First-principles data

Crystal, Symmetry, System, Method, Remark, Result
Hf3FeIr2, P4/mmm, "+2.4% biaxial strain in the (001) plane, other dimensions held", PBEsol, doubtful, electronic density of states near the Fermi level (within about 0.2 eV) 0.670 states/eV per atom
Ag5Al4, "Immm, No. 71", "under biaxial strain of +2.4% in the (010) plane, other dimensions fixed", r²SCAN, -, electronic density of states near the Fermi level (within about 0.2 eV) 0.360 states/eV per atom; strain energy per atom 10.90 meV/atom; mean in-plane normal stress in the tension-positive convention 4.113 GPa
Ni2B, "I4/mcm, No. 140", -, SCAN+rVV10, -, electronic density of states near the Fermi level (within about 0.2 eV) 0.577 states/eV per atom
Sr2Cu3O5, Cmmm, +0.8% uniaxial strain along [100], PBEsol, -, "electronic density of states near the Fermi level (within about 0.2 eV) 0.318 states/eV per atom; strain energy per atom 0.457 meV/atom; σ (uniaxial, tension positive) 1.495 GPa"
LaZn2GeC, Cmcm, -0.8% biaxial strain in the (001) plane, MVS, -, electronic density of states near the Fermi level (within about 0.2 eV) 0.431 states/eV per atom
YNiCuZn, R3m, -2% uniaxial strain along [11-20], optB88-vdW, -, electronic density of states near the Fermi level (within about 0.2 eV) 0.569 states/eV per atom; average electron speed at the Fermi level 5.104 10⁵ m/s
WPd6Au2, "C2/m, No. 12", -, HSE06, -, electronic density of states near the Fermi level (within about 0.2 eV) 0.531 states/eV per atom
Y4NiGa3, "Imm2, No. 44", -, HSE06, -, electronic density of states near the Fermi level (within about 0.2 eV) 0.613 states/eV per atom